Calculated properties

formula, symmetry, system, functional, remark, result
orthorhombic Ti4Sr4O11, "Pmm2, #25", "neutral strontium vacancy defect (site 1 of 4), 38-atom cell", r²SCAN, -, D(E) averaged from about 0.4 eV below to about 0.4 eV above EF 0.151 states/eV per atom; spin polarization near the Fermi level 33.92 %; net spin magnetic moment per cell 1.985 μ_B; largest single-site spin moment (m_max) 0.184 μ_B
Hg3S2Se, Cc, -, HISS, -, calculated direct band gap 0.537 eV
MnAu6Cd2, C2/m, -, r²SCAN, not the ground state, net magnetization 0.48 μB per atom
rhombohedral Sc8P3Te3S, "R-3m, #166", "neutral scandium vacancy defect (5-fold site), 30-atom cell", r²SCAN, -, D(E) averaged from about 0.4 eV below to about 0.4 eV above EF 0.511 states/eV per atom